[HSE06 on r²SCAN geometries] amorphous indium gallium zinc oxide with an atomic ratio of In:Ga:Zn = 2:3:1, Ga atom (bonded to 4 O; 3.82 Å from the defect) at an O vacancy (charge 0; the missing O was bonded to 2 Ga and 1 Zn; nearest metals Ga at 1.6 Å, Ga at 1.7 Å, Zn at 2.7 Å, Ga at 3.4 Å and Zn at 3.5 Å) (remark: such values missed their lab check; a learned potential made the glass): nuclear quadrupole coupling constant C_Q of ⁷¹Ga = 12.6 MHz
[harmonic transition-state theory on optB88-vdW//rev-vdW-DF2] reaction Mo((CH3)3CN)2(N(CH3)2)2* → Mo((CH3)3CN)2(N(CH3)2)* + N(CH3)2* on Mo(321) precovered with 1.8 (CH3)3CN per nm², surface cell area 1.67 nm² (remark: the same calculation in rev-vdW-DF2 missed its lab check on clean surfaces' barriers; it may split as it lands; may be too fast, as any rise to the separated fragments isn't counted): log10 of the forward rate constant in s⁻¹ at 200 °C = 7.3, log10 of the forward rate constant in s⁻¹ at 300 °C = 8.1, log10 of the forward rate constant in s⁻¹ at 400 °C = 8.6
[r²SCAN on r²SCAN+rVV10 geometries] hydroxylated cubic bixbyite In₂O₃(111) (3.4 bridging OH/nm²), reacted HF (split into F (on In) and H (on O)), surface concentration Γ = 0.56 nm⁻² (remark: other products may be lower): E_vac(with adsorbate) − E_vac(without adsorbate) = 0.33 eV
[rev-vdW-DF2] CF₂C(O)CC(CF₂)O adsorbed on Al/Cu-terminated η2-CuAl (001) (b < c < a axis convention) (remark: this method missed its lab check): ΔE_form (ref. H₂O(g), CH₄(g), HF(g), H₂(g)) = 8.25 eV
[DD-r²SCAN] zincblende cadmium telluride, substitutional Ge impurity at the Cd site, total magnetic moment 1 μB for q = +1 and 0 μB for q = 0: (+/0) level relative to the valence band maximum = 0.85 eV, donor ionization energy (+/0) = 0.95 eV [experiment: CdTe (F-43m): defect level below the conduction band 0.95 eV (for Ge, deep donor, Cd site)]
[rev-vdW-DF2] gaseous Al2(C5H10N)2(Me)4 in the saturated vapor over solid Al2(C5H10N)2(Me)4 (C5H10N has SMILES [NH-]C1CCCC1), molecular lattice, space group P41212, primitive-cell Z = 4 (remark: this method missed its lab check on differences between like compounds; melting and decomposition are ignored; this method overstates metal-organics' vapor pressures, on average over tenfold; this functional's sublimation energies depend on the pseudopotentials): mole fraction at the temperature giving a vapor pressure of 1 Torr = 1
[r²SCAN-D4/SMD//B3LYP-D4 with 12 explicit outer waters] conversion of aqueous [Sn(NH₃)(H₂O)₄]²⁺ to [Sn(NH₃)(OH)(H₂O)₂]⁺ and H⁺ accompanied by loss of one H₂O (remark: the same calculation in ωB97M-V/SMD missed its lab check; the method's mean absolute error on like measurements is 2.6 log units): pKa (25 °C) = -0.4
[HSE06] wurtzite gallium nitride, substitutional Li impurity at the Ga site paired with F in an interstitial position, total magnetic moment 0 μB for q = +1 and 1 μB for q = 0 (remark: the same atoms are lower as another defect; the spin is unsure; may be a broken-symmetry spin state; such energies were too low in their lab check): E_em for electron capture at q = +1 (vertical, if radiative) = 2.05 eV, vertical valence-band-to-defect transition energy, initial charge +1 = 1.16 eV
[PBEsol + transition-state theory with r²SCAN vibrations] Al₆Re (Cmcm, #63), 0.2 atomic percent excess aluminum (remark: the same calculation in r2SCAN missed its lab check on diffusion in compounds; a lower path may exist; may not be converged with the cell's size): E_a of the net-transport (non-tracer) diffusivity of Re along b at 300 °C = 4.19 eV, log10 D_Re (cm²/s) at 100 °C, ∥ b, net transport, not tracer = -58.9, log10 D_Re (cm²/s) at 300 °C, ∥ b, net transport, not tracer = -39.2, log10 D_Re (cm²/s) at 400 °C, ∥ b, net transport, not tracer = -33.7
[HISS] α-alumina, substitutional Cu impurity at the Al site, total magnetic moment 1 μB for q = +1 and 2 μB for q = 0 (remark: this method missed its lab check): (+/0) level relative to the valence band maximum = 0.50 eV, donor ionization energy (+/0) = 8.95 eV
[ωB97M-V/C-PCM//B3LYP-D4] cleavage of the Si-O bond of Si(OH)₃-OPO(OH)₂, a phosphosilicate-glass cluster model, by H2O with the help of NH₃, in aqueous solution, 1 M etchant, 3 more waters treated explicitly, associative channel (remark: this method missed its lab check; the change with temperature is unreliable): common logarithm of the transition-state theory (TST) rate per bond per second in 1 molar etchant at 80 °C = 6.1
[RPBE on rescaled PBEsol geometries] titanium nitride (TiN) (Fm3̄m, #225), (112) facet, Ti-terminated (111) terraces with unreconstructed steps, PBEsol-preferred edge termination at μ halfway between the pure-element limits, least-coordinated atom N with 3 neighbours, N-rich by 1.3 atoms per period relative to bulk plus terraces (remark: not checked against measurements): vacuum work function = 3.8 eV [experiment: TiN (Fm-3m): work function 4.6 eV]
[HSE06 on r²SCAN geometries] amorphous indium gallium zinc oxide with an atomic ratio of In:Ga:Zn = 3:2:1, O atom (bonded to 1 In, 1 Ga and 1 Zn; 3.16 Å from the defect) at an O vacancy holding one H (charge +1; as H on metal; the missing O was bonded to 4 In; nearest metals In at 2.0 Å, In at 2.2 Å, In at 2.2 Å, In at 2.3 Å and Ga at 3.3 Å) (remark: such values missed their lab check; a learned potential made the glass): nuclear quadrupole coupling constant C_Q of ¹⁷O = 4.36 MHz
[r²SCAN+rVV10] a-SiO₂ terminated by OH at an areal density of 4.1 nm⁻², band of the Mo-Cl stretch of Cl bonded to Mo (mixed with the Mo-O stretch of OH bonded to Mo and Si; 2 modes per cell) at the reacting site before the step O-H* + O-MoCl4* → (O)2MoCl3* + HCl (earlier: MoCl5 binds at O-H and loses Cl as HCl), cell area 1.5 nm² (remark: one small patch, and a learned potential made the glass; less sure, as it couples to atoms that were held): fraction of the band's vibrational character from the assigned motion = 46 %
[HSE06] vacant O site with NH introduced, near the interface of amorphous Al₂O₃ on amorphous SiO₂, depth in a-Al₂O₃ = 0.6 Å, relative to interface 1 (remark: one site in one model; shallow levels aren't counted): equilibrium charge state for E_F = E_VBM of a-Al₂O₃ = 2 e, stable defect charge for the Fermi level at the bottom of the conduction band of amorphous Al₂O₃ = 0.00 e
[harmonic transition-state theory on rev-vdW-DF2] reaction Ru(EtCp)(dmpd)* → Ru(cyclo[C(CHCH3)CHCHCHCH])(dmpd)* + H* on Ru(0001) precovered with 7.5 CO per nm², 1.59 nm² cell, dmpd: 2,4-dimethylpentadienyl (remark: this method missed its lab check on clean surfaces' barriers; any barrier to entering the layer is left out; may be too fast, as any rise to the separated fragments isn't counted): log10 of the reactive uptake coefficient at 300 °C, excluding site blocking by the layer = 0.0